First-principles data

Crystal  Symmetry  Theory  Calculated band-gap energy [eV]
Na₃EuI₆  C2, #5  r2SCAN+rVV10  0.10